First-principles data

| compound | symmetry | system | theory | remark | result |
|---|---|---|---|---|---|
| GeSiW | P3₂12, no. 153 | - | r²SCAN | - | θ_D from elastic constants 475.2 K |
| Co7P4 | P-6m2 | neutral H interstitial, 33-atom cell | optPBE-vdW | - | DOS within ~0.4 eV of E_F 1.047 states/eV per atom; total spin moment per cell 0.044 Bohr magnetons; maximum atom-resolved spin moment 0.047 Bohr magnetons |
| ordered Al₀.₅Ga₀.₅P₀.₅Sb₀.₅ | Pm, no. 6 | - | PET-OMAD-S (machine-learned potential) | - | longitudinal wave speed c_L in a polycrystal 4.964 km/s; aggregate shear-wave velocity V_S 2.758 km/s; θ_D from elastic constants 316.6 K |
| In4SbSe3 | I4/mmm | - | r2SCAN+D3(BJ) | - | volume per atom 25.3 Å^3/atom |
| AlCoCu(100) | P2₁/m, no. 11 | 11.5 Å slab | HSE | - | calculated band gap 0.00 eV |
| NbWSiC3 | Cm | - | r²SCAN | - | DOS within ~0.4 eV of E_F 0.382 states/eV per atom |
| MgTiZr₂ | P4/mmm, no. 123 | - | GGA-PBEsol | doubtful | average v_F 2.799 10⁵ m/s |
| IORb₃ | Pm3̄m, no. 221 | Cl-for-I substitution, 1 of 7 replaced | r2SCAN+D4 | - | substitution energy -0.35 eV |
| Nb₅Se₄ | I4/m, no. 87 | Pt-for-Nb substitution (12-fold site), doped with 6.67% platinum | r2SCAN+D3(BJ)-ATM | - | DOS within ~0.4 eV of E_F 0.499 states/eV per atom |
| S₃SeSnTi | Cm, no. 8 | 2D form, 1L | rVV10 | doubtful | E_vac − E_F 6.20 eV |
| Mn₃TaV₂ | P4/mmm, no. 123 | - | MACE-MPA-0 (machine-learned potential) | without LO-TO splitting | highest optical phonon frequency at Γ 273 cm-1 |
| AlLa₆Sb₂(101̄0) | P6̄2m, no. 189 | 22.0 Å slab | HSE | doubtful: it includes the strain energy of another functional's geometry | surface energy per unit area 0.73 J m-2 |